Hf2NbAg (P4/mmm), (110) surface, 9.5 Å film | DFT-HSE06 | electron work function: 4.2 eV
GaRhZn₂ (P6₃/mmc), (0001) surface, 11.9 Å film | DFT-r2SCAN (remark: doubtful) | electron work function: 4.2 eV
Cu2GeTe3, (010) film, about 13 Å thick, with S for the outermost Te | DFT-PBEsol | electron work function: 4.8 eV
InPt₂Sr₂ (C2/c), (100) surface, 14.9 Å film | DFT-r2SCAN | electron work function: 2.8 eV
Fe₃Ni₂ (Pmna), (100) surface, 4.0 Å film | DFT-r2SCAN | electron work function: 4.7 eV
AlNb₂Ru₃ (P4/mmm), (110) surface, 8.8 Å film | MS0 | electron work function: 4.5 eV
InMgSr₃ (Cmcm), (010) surface, 11.0 Å film | DFT-PBEsol | electron work function: 2.6 eV
LaSnSe (P4/nmm), (100) surface, 12.5 Å film | r2SCAN+SOC | electron work function: 3.9 eV
IrB, (100) film, about 8 Å thick, with Co for the outermost Ir | DFT-HSE06 (remark: doubtful) | electron work function: 4.7 eV
CoP₂Ru (P2₁/m), (001) surface, 5.8 Å film | DFT-r2SCAN | electron work function: 5.3 eV
Co4Pt3 (I4/mmm), (101) surface, 7.9 Å film | DFT-PBEsol | electron work function: 4.9 eV
FS₂SnSr (P4/nmm), (100) surface, 3.9 Å film | r2SCAN+SOC | electron work function: 5.1 eV
Ga₂Ir₂La (P4/nmm), (100) surface, 6.4 Å film | DFT-r2SCAN | electron work function: 4.0 eV
tellurium (Te) (Pm-3m), (311) surface, 10.5 Å film | DFT-HSE06 | electron work function: 5.0 eV; vs observed: Te (P3121): work function = 4.7 eV (polycrystal, preferred literature value)
CuIr₄RuW₂ (P3m1), (11-20) surface, 5.5 Å film | DFT-r2SCAN | electron work function: 4.7 eV
Ba2IrNiZn6 (R-3m), (10-10) surface, 7.6 Å film | DFT-r2SCAN | electron work function: 2.9 eV
Al₂OTi₆ (P-3m1), (0001) surface, 9.3 Å film | DFT-HSE06 | electron work function: 4.5 eV
C54 TiSi2 (Fddd), (110) surface, 6.2 Å film | DFT (LDA) | electron work function: 5.0 eV; vs observed: TiSi2 (Fddd): work function = 3.95 eV
CoCuTi₆ (I4/mmm), (100) surface, 10.5 Å film | N12 | electron work function: 3.6 eV
GaSc₃Zn₂ (P-3m1), (11-20) surface, 4.7 Å film | DFT (LDA) | electron work function: 3.8 eV
InPt₂SbSr (P2₁/m), (010) surface, 9.0 Å film | r2SCAN+SOC (remark: doubtful: the cells may differ in a second way, such as a distortion that only some of them made, so their differences needn't come from the stated change) | electron work function: 3.8 eV
Au₂CaSrZn₂ (P-3m1), (11-20) surface, 9.0 Å film | BEEF-vdW | electron work function: 3.4 eV
Ca₃GaIn (Cmcm), (001) surface, 7.9 Å film | DFT-r2SCAN | electron work function: 3.2 eV
N₄Ti₄V (I4/m), (001) surface, 6.3 Å film | vdW-DF-C09 | electron work function: 2.8 eV
Mn₄Nb₅Ru (P4/mmm), (110) surface, 8.6 Å film | HISS (remark: doubtful: the cells may be in different spin or electronic states, so their differences needn't come from the stated change) | electron work function: 4.7 eV
Pb₃Se₅Sn₂ (R-3m), (11-20) surface, 6.4 Å film | DFT (LDA) | electron work function: 4.6 eV
AuMgY₂ (P4/mmm), (110) surface, 12.9 Å film | mBEEF | electron work function: 3.7 eV
Al₅HfRh₆ (Cmmm), (010) surface, 12.6 Å film | r2SCAN+SOC | electron work function: 4.9 eV
Hf2Ti3Ge4 (P21/c), (010) surface, 3.4 Å film | DFT-PBEsol | electron work function: 4.0 eV
Co₃Ni₂Pt, thin film exposing the (001) face, about 10 Å thick, with Cu for the outermost Co | DFT-PBEsol | electron work function: 4.9 eV
CoCu₃ (C2/m), (010) surface, 4.9 Å film | HISS | electron work function: 4.2 eV
HfIn₄Pd₅ (P4/mmm), (110) surface, 4.7 Å film | DFT-PBEsol | electron work function: 4.4 eV